[r²SCAN + spin-orbit coupling] Rb2KTcO4 in I-4: valence spin splitting = 15 meV, valence spin splitting coefficient α = 0.05 eV Å, conduction spin splitting = 0.00 meV
[r²SCAN] TlInS2 in R-3m: bulk over shear modulus = 2.11, longitudinal sound speed = 3.67 km/s, transverse sound speed = 1.98 km/s, mean sound speed = 2.21 km/s, Debye temperature = 227 K, minimum lattice thermal conductivity = 0.51 W/(m K)
[r²SCAN+U] Li5Cr2O8 in P-1: magnetisation = 0.067 T, spin polarisation at Fermi level = 100 %
[r²SCAN] hexagonal Mg3TcH7 in P63/mmc, no. 194: hole mass (in the ab plane) = 4.3 m_e, hole mass (along c) = 4.7 m_e